Calculated properties

We ran r²SCAN+rVV10 on MnTeBr (space group Pmmn, #59) and found that its cell volume per atom is 26.7 Å^3/atom.